{"formula": "Zr-doped Σ7 (321)[-111] symmetric tilt grain boundary in bcc Mo", "case": "one solute per 0.93 nm² of boundary area", "xc": "r2SCAN meta-GGA", "remark": "not checked against measurements", "free-surface segregation energy from a substitutional site in bulk Mo (negative if bound) (solute at its most stable site on either fracture surface) [eV]": -1.04}